trigonal Mn2GeBr6 (P-31c, #163) was studied in DFT-HSE06 (remark: doubtful: it includes the strain energy of another functional's geometry), where its energy difference ΔE with respect to the P-31m arrangement having 67% dissimilar-atom pairs equals -1.066 meV/atom.
tetragonal AgAlSiO4 (I-4, #82) was studied in DFT (LDA), where its wavenumber of the lowest-lying optical phonon at the Brillouin zone centre (negative if imaginary) equals 92.60 cm-1.
hexagonal Sn4C2AsSe (P-6m2, #187) was studied in DFT-PBEsol, where its E_f equals 0.56 eV per atom.
Within DFT-PBEsol, orthorhombic Zr2ScRh3 (Immm, #71) (using the Zr2TiRh3 cell parameters) is found to have a N(E) within ~0.2 eV of EF of 0.604 states/eV per atom.
monoclinic AlNbCN (C2/m, #12) was studied in DFT-PBEsol, where its N(E) within ~0.2 eV of EF equals 0.252 states/eV per atom.
Within HSE12s, orthorhombic W2VSnS8 (Imm2, #44) ((010) in-plane biaxial strain of -1.5%) is found to have a net magnetic moment μ of 0.12 μ_B/atom.
trigonal Cd5HgSSe5 (P3m1, #156) was studied in DFT-PBEsol, where its volume per atom equals 27.8 Å^3/atom.
Within DFT-r2SCAN, tetragonal AgCo3Al4 (P4/mmm, #123) is found to have a bulk modulus K of 158 GPa.
ZrNbSi2Bi2 (P4mm) (-2.4% uniaxial strain along [001]) was studied in DFT-r2SCAN, where its calculated bandgap energy equals 0.00 eV.
Within PET-OMat-S (machine-learned potential), In5AlNAs5 (Cm) is found to have a wavenumber of the lowest-lying optical phonon at the Brillouin zone centre (negative if imaginary) of 34.67 cm-1.
Within DFT-PBEsol, SnSi4Ge4C (Cm) (+1.5% biaxial strain in the (100) plane) is found to have a volume per atom of 20.2 Å^3/atom.
Within vdW-DF-cx, tetragonal Zn2InSb2 (I4/mmm, #139) ((110) in-plane biaxial strain of +1.2%) is found to have a N(E) within ~0.2 eV of EF of 0.344 states/eV per atom, a strain-induced change in total energy of 0.334 meV/atom and an average in-plane stress (σxx + σyy)/2 (tensile > 0) of 0.395 GPa.
orthorhombic ordered Mg0.25Cd0.25Hg0.5Te (Pmm2, #25) was studied in PET-OMAD-S (machine-learned potential) (remark: without LO-TO splitting), where its highest phonon wavenumber at q = 0 (without LO–TO splitting) equals 241 cm-1.
trigonal B6P3AsSb2 (P3m1, #156) was studied in DFT-PBEsol, where its stiffness matrix element C44 equals 104.7 GPa, its Poisson's ratio from the Hill-averaged bulk and shear moduli equals 0.173, its Vickers hardness predicted by an empirical model equals 17.14 GPa, its polycrystalline P-wave velocity equals 7.804 km/s, its polycrystalline transverse sound velocity equals 4.908 km/s and its θD from the mean sound velocity equals 667.7 K.
Within SevenNet-0 (machine-learned potential), triclinic Sr2HfBiO6 (P-1, #2) is found to have a polycrystalline shear modulus in the Voigt-Reuss-Hill approximation of 58.56 GPa, a Young's modulus (Voigt–Reuss–Hill average) of 152.7 GPa, a Poisson's ratio from the Hill-averaged bulk and shear moduli of 0.304, a polycrystalline P-wave velocity of 5.357 km/s, a polycrystalline transverse sound velocity of 2.844 km/s and a θD from the mean sound velocity of 382.8 K.
Within TM, tetragonal InMo (P4/nmm, #129) is found to have a N(E) within ~0.2 eV of EF of 0.486 states/eV per atom.
monoclinic ordered Cu2Zn0.5Hg0.5SnSe3Te (Cm, #8) was studied in PET-OMAD-S (machine-learned potential), where its volume per atom equals 24.7 Å^3/atom.
Within DFT-PBEsol, monoclinic Sc5GaN6 (C2/m, #12) ((001) in-plane biaxial strain of +1%) is found to have a calculated minimum direct band gap of 1.272 eV.
tetragonal V5CoPb2 (P-4m2, #115) was studied in MACE-MPA-0 (machine-learned potential), where its E_f equals 0.27 eV per atom.
Within PET-OMAD-S (machine-learned potential), rhombohedral SrIn2CdCl6 (R3, #146) is found to have a wavenumber of the lowest-lying optical phonon at the Brillouin zone centre (negative if imaginary) of 42.72 cm-1.
Within DFT-r2SCAN, tetragonal Mg3NiAu2 (P4/mmm, #123) is found to have a volume per atom of 16.2 Å^3/atom.
trigonal ordered Hf0.75Ti0.25Se1.25Te0.75 (P3m1, #156) (+2.4% [1-100] uniaxial strain) was studied in HSE06+D3(BJ), where its calculated bandgap energy equals 0.00 eV.
tetragonal TaPd (P4/nmm, #129) (-2% [100] uniaxial strain) was studied in MS-PBEl, where its volume per atom equals 16.2 Å^3/atom.
Experimentally, unstrained AgGaO2 (β, cristobalite structure, Pna21) has a band gap of 2.18 eV. Within DFT-HSE06, alpha-silver gallium oxide (R-3m, #166) ((0001) plane strained biaxially by +2.25%, remaining dimensions unchanged) is found to have a calculated minimum direct band gap of 3.326 eV, a strain-induced change in total energy of 11.76 meV/atom and an average in-plane stress (σxx + σyy)/2 (tensile > 0) of 6.848 GPa.